With rev-vdW-DF2//r²SCAN+rVV10, we obtain for HCl/Ge(100) at a coverage of 0.8 HCl per nm², starting from the clean p(2×2) buckled-dimer surface (in-plane supercell area: 1.28 nm2) (remark: r2SCAN+rVV10 missed its lab check on level shifts) a ΔE$_{vac}$ vs. the unmodified surface (referenced to the potential deep in the slab) of 0.28 eV.
With r²SCAN+rVV10, we obtain for hydroxylated monoclinic ZrO$_2$ (001) surface with 7.5 bridging OH/nm², after uptake of 1.9 HF/nm² (in-plane supercell area: 1.07 nm2) a ΔE$_{vac}$ vs. the unmodified surface (referenced to the potential deep in the slab) of -0.12 eV.
Calculations on the AlN (0001) face bearing H$_2$O on one in four first-layer Al atoms and OH on all the others, once it has adsorbed 4.0 HF/nm² (in-plane supercell area: 1.00 nm2) with HSE06//r²SCAN+rVV10 (remark: a rebuilt layer, which a real surface needn't reach; the polar slab has an unscreened field; the starting surface has a lower form) yield a ΔE$_{vac}$ vs. the unmodified surface (referenced to the potential deep in the slab) of 0.76 eV.
With rev-vdW-DF2//r²SCAN+rVV10, we obtain for siloxane-bridged α-quartz SiO$_2$(0001) with 3.5 HCl/nm² adsorbed on the bare surface (in-plane supercell area: 1.44 nm2) (remark: a rebuilt layer, which a real surface needn't reach) a ΔE$_{vac}$ vs. the unmodified surface (referenced to the potential deep in the slab) of -0.60 eV.
With rev-vdW-DF2//r²SCAN+rVV10, we obtain for H adsorbed on clean GaN(10$\bar{1}$0), coverage 2.0 nm⁻² (in-plane supercell area: 0.99 nm2) a ΔE$_{vac}$ vs. the unmodified surface (referenced to the potential deep in the slab) of -0.07 eV.
Calculations on the tetragonal SrTiO$_3$(001) surface with TiO$_2$ termination, bare to begin with, plus 7.4 adsorbed HCl per nm² (in-plane supercell area: 1.21 nm2) with HSE06//r²SCAN+rVV10 (remark: a rebuilt layer, which a real surface needn't reach) yield a ΔE$_{vac}$ vs. the unmodified surface (referenced to the potential deep in the slab) of 0.97 eV.
With r²SCAN+rVV10, we obtain for the fluorinated anatase TiO$_2$ (001) surface (4.7 terminal F/nm²) with 6.2 HF/nm² adsorbed (in-plane supercell area: 1.28 nm2) (remark: a rebuilt layer, which a real surface needn't reach) a ΔE$_{vac}$ vs. the unmodified surface (referenced to the potential deep in the slab) of -0.45 eV.